Computed values

Task: estimate the RPBE//r2SCAN+rVV10 result for the reaction Ru(tmm)(CO)3 → Ru(tmm)(CO)2* + CO (Ru(tmm)(CO)3 = tricarbonyl(trimethylenemethane)ruthenium) on TiN(111), with a full layer of F in the places of the next N (0.93 nm² cell) (remark: not checked against measurements).
Answer: reaction energy to the fully separated products, referenced to the separated reactants 2.14 eV

Task: estimate the HSE06 at r2SCAN's lattice result for the H-Zr pair (H_{i}–Zr_{Hf}) in monoclinic HfO2 [P2_1/c] (charge +1, C1 symmetry).
Answer: length of the defect's H-O bond 0.975 Å and H···O distance from the defect H atom to the nearest acceptor it points toward 1.918 Å

Q: What does ωB97M-V//ωB97X-D3(BJ) give for the gas-phase dissociative ionization e⁻ + Si(nPr) → Si + nPr⁺ (rearranged) + 2 e⁻ (remark: not checked against measurements)?
A: The thermochemical threshold Eth(0 K) is 9.95 eV.

Task: estimate the r2SCAN with half a core hole result for an O atom (neighbours Zn at 1.94 Å (which has 4 O), Zn at 1.94 Å (4 O), Zn at 2.00 Å (4 O), In at 2.25 Å (5 O)) in amorphous oxide with a metal composition of In:Ga:Zn = 1:1:2 (defect-free, quenched sample 1, 1 eV broadening, energy scale calibrated to ZnO's measured peak) (remark: not checked against measurements; a learned potential made the glass).
Answer: O K-edge σ_abs at peak 1 of 5 1.02 Mb, oxygen K-edge photoabsorption cross section at peak 2 of 5 0.86 Mb, oxygen K-edge X-ray absorption cross section at peak 3 of 5 1.10 Mb, absolute height of the 4th of 5 oxygen K-edge XAS peaks 0.52 Mb and absolute height of the 5th of 5 oxygen K-edge XAS peaks 0.52 Mb

Task: estimate the scalar-relativistic ωB97M-V result for a single gas-phase pair of neutral Mg and Cl atoms (lowest electronic state found, relative to the separate atoms) (remark: not checked against measurements).
Answer: pair potential V(r) at r = 0.125 Å 10370.1 eV, pair potential V(r) at r = 0.15 Å 7615.5 eV, pair potential V(r) at r = 0.2 Å 4442.8 eV, pair potential V(r) at r = 0.25 Å 2791.5 eV, pair potential V(r) at r = 0.3 Å 1873.1 eV and pair potential V(r) at r = 0.35 Å 1332.1 eV

Task: estimate the DFT-r2SCAN result for a Ga atom (bonded to 4 O; 3.57 Å from the defect) at an O vacancy holding two H (charge +2; as one H on metal and a hydroxyl; the missing O was bonded to 2 In and 2 Zn; nearest metals In at 1.9 Å, In at 2.1 Å, Zn at 2.4 Å, Zn at 3.1 Å and Ga at 3.6 Å) in a-InGaZnO4 (low density, 5.53 g/cc) (remark: such values missed their lab check; a learned potential made the glass).
Answer: ⁷¹Ga quadrupole coupling C_Q (eQV_zz/h) 13.4 MHz and EFG tensor asymmetry 0.68

Task: estimate the r2SCAN+rVV10//rev-vdW-DF2 result for Rh(acac)(cod) adsorbed on Rh(111) (acac: acetylacetonate, cod: 1,5-cyclooctadiene) (remark: the same calculation in rev-vdW-DF2 missed its lab check on binding energies; the slab's lower magnetic state isn't used).
Answer: Gibbs adsorption energy within the harmonic approximation at 200 °C and 10 Pa -1.84 eV, Gibbs adsorption energy within the harmonic approximation at 300 °C and 10 Pa -1.51 eV and Gibbs adsorption energy within the harmonic approximation at 400 °C and 10 Pa -1.18 eV

Task: estimate the r2SCAN molecular dynamics result for the recoil ejection of O from the surface of O-modified W(110) (7.1 O nm⁻² added to the bare surface) (kick along the outward normal to the O atom, which has 3 O-W bonds to the surface and is outermost, 0.85 nm² cell at 0 K, one trajectory after a recoil of 7.773 eV).
Answer: O height change z(5.77 fs) − z(0) 0.54 Å, O height change z(12.93 fs) − z(0) 1.06 Å, O height change z(23.18 fs) − z(0) 1.58 Å, O height change z(34.53 fs) − z(0) 2.02 Å and O height change z(51.78 fs) − z(0) 2.53 Å

Task: estimate the DFT-HSE06 result for C on O's site in a stack of amorphous Al2O3 between Mo(110) electrodes (7.9 Å from the electrode's outer plane at interface 1, in the amorphous Al2O3, at a site bonded to 3 Al, 8.9×10¹³ per cm²) (remark: one site in one model; includes another atom's leaving its site).
Answer: charge state adopted at the electrode's Fermi energy 1 e, defect-to-electrode electron transfer (Bader charge analysis) 0.31, d_min of the C atom (bond to O) 1.46 Å and Q_Bader(C) -0.95 e

Task: estimate the r2SCAN-D4//ωB97X-D3(BJ) result for the gas-phase dissociative ionization e⁻ + BF3(OMe2) → BF3⁺ + Me2O + 2 e⁻ (remark: not checked against measurements).
Answer: thermochemical threshold Eth(0 K) 15.41 eV

Task: estimate the optB88-vdW//rev-vdW-DF2 result for the reaction Mo(acac)* → Mo* + acac* on Mo(110) (acac: acetylacetonate) (remark: the same calculation in rev-vdW-DF2 missed its lab check; the barrier may be far too high, as the path may not begin at the reactant's lowest pose).
Answer: activation energy from the adsorbed reactant 0.52 eV

Q: What does HISS give for near-interface oxygen vacancy in a-Al2O3/a-In3GaZn2O8 (5.2 Å into the amorphous In3GaZn2O8 from interface 2, at a site bonded to 2 In + 2 Zn) (remark: one site in one model; a lower structure may be missing; the same calculation in HSE06 missed its lab check)?
A: The defect effective U parameter centered on charge state +1 is -1.21 eV.

Task: estimate the r2SCAN with HSE06 band edges result for interstitial H in zinc-blende CdS [F-43m] (with the pure elements as reservoirs) (remark: not checked against measurements).
Answer: formation energy with the Fermi level at midgap 0.49 eV and energetically most favorable charge state, Fermi level halfway between VBM and CBM 1 e

Task: estimate the r2SCAN+rVV10+SOC result for a vacancy of N in free-standing monolayer h-BN (remark: such values missed their lab check).
Answer: (1+/0) charge transition level above the VBM 2.03 eV, (+1/0) charge transition level relative to the vacuum level -4.01 eV, acceptor ionization energy (0/1−) 4.23 eV and (0/-1) charge transition level relative to the vacuum level -1.81 eV

Task: estimate the r2SCAN+rVV10 result for a C atom (in C6H17HfN2Se; bonded to 3 H and C; one of 2 alike) of the adsorbed product of the step O-Hf(NEtMe)3* + H2Se → O-Hf(NEtMe)2(SeH)* + HNEtMe (earlier: Hf(NEtMe)4 binds at O-H and loses NEtMe as HNEtMe) on α-cristobalite SiO2(101) surface with 4.9 single silanol groups per nm² (coverage 0.61 per nm²) (remark: the product may have lower forms).
Answer: C–H bond length 1.09 Å, length of the C–C bond 1.53 Å and height z (z = 0 at the top heavy atom of the adsorbate-free surface) 1.7 Å

Task: estimate the PW6B95-D3(BJ)//ωB97X-D3(BJ) result for the product complex of the gas-phase ligand exchange In(CH3)3 + AlCl3 → In(CH3)2Cl + Al(CH3)Cl2 (singlet) (remark: not checked against measurements).
Answer: enthalpy at 298 K with respect to the infinitely separated reactants -167.7 kJ/mol

Q: What does RPBE + dilute-defect thermodynamics give for interstitial Si in Ni3Si [Pm-3m] (Si-Ni dumbbell on Ni's site, oriented about ⟨100⟩) (remark: not checked against measurements; uses lower magnetic states in which it wasn't relaxed)?
A: The apparent activation energy of defect formation at 300 °C in the perfectly stoichiometric compound is 3.71 eV, the effective formation energy at 300 °C with 0.2 at.% excess Ni is 4.49 eV and the effective formation energy at 300 °C with 0.2 at.% excess Si is 2.94 eV.

Task: estimate the LDA on r2SCAN+rVV10 geometries result for an isolated slab with 6 metal-atom layers built from bulk non-polar Pbcn ZrO2 in the (100) orientation (indexed on a 5.0 × 5.6 × 5.2 Å cell, bare) (remark: not checked against measurements; the Pbcn crystal isn't quite a minimum; it may have no barrier to the lower form; only metastable).
Answer: surface energy σ (mean of both faces) 2.16 J m-2, total energy relative to the bulk m-phase (P21/c) 852.5 meV per cation and magnitude of the vacuum-level step across the film 0.04 eV

Q: What does RPBE on r2SCAN geometries give for a recoiling N atom in Si3N4 (β-Si3N4 structure, on a threefold axis, bonded to 3 Si, 182-atom cell at 0 K, kicked about 3° off [0001], 87° from pointing at a bonded neighbour, on a line that passes 0.1 Å from the N atom 2.9 Å ahead, one trajectory after a recoil of 17.2 eV) (remark: not checked against measurements)?
A: The stored energy of the relaxed damage is 9.87 eV.

Task: estimate the RPBE result for H at the fcc Cu Σ5 (310)[001] symmetric tilt GB (one solute atom per 0.81 nm²) (remark: the same calculation in r2SCAN missed its lab check).
Answer: lowest segregation energy, referenced to an interstitial site in bulk Cu (negative values favour segregation) -0.19 eV

Q: What does rev-vdW-DF2 on r2SCAN+rVV10 geometries give for Pd single atom on freestanding graphene with a one-hexagon pore whose 6 edge atoms are singly passivated by H (remark: not checked against measurements)?
A: The Eb for penetration through the sheet, from the landing site is 0.81 eV.

Q: What does harmonic transition-state theory on RPBE//rev-vdW-DF2 give for cleavage of bromine from surface-bound SiBrI3, with SiI3 and Br both staying adsorbed, on NbSi2(10-12) terminated by silicon (remark: the path may rise further; it probably has a faster way to split; only an estimate, as no saddle converged; further bonds break past the saddle; the reactant is unbound in this method, so this means little)?
A: The log10 of the forward rate constant in s⁻¹ at 200 °C is 11.0, the log10 of the forward rate constant in s⁻¹ at 300 °C is 11.2 and the log10 of the forward rate constant in s⁻¹ at 400 °C is 11.3.

Q: What does r2SCAN+rVV10 with HSE06 band edges give for a substitutional Cr impurity at the W site (Cr_{W}) in tungstenite (WS2) [P6_3/mmc] (remark: this method missed its lab check)?
A: The most positive stable charge is 0.00 e and the lowest value of q among the stable charge states is -1 e.

Task: estimate the HSE06 ΔSCF on r2SCAN+rVV10 geometries result for an Al atom (in CH3Al; bonded to C, and to 3 N of the surface) of the adsorbed product of the step N-H* + N-AlMe2* → (N)2AlMe* + CH4 (earlier: AlMe3 monomer binds at N-H and loses Me as CH4) on AlN (10-10) face with all top aluminum sites singly occupied by NH2 and all top nitrogen sites singly occupied by hydrogen (coverage 1.08 per nm²) (remark: its lab check passed, but had no case like this; the product may have lower forms).
Answer: Al 2p3/2 BE shift from the substrate signal 0.15 eV